According to r2SCAN+rVV10, As2 Ba4 Br1 Cl1 (#10) has a nearest-neighbour Ba–As distance of 3.22 Å, a nearest-neighbour Ba–Cl distance of 3.43 Å and a nearest-neighbour Ba–Br distance of 3.45 Å.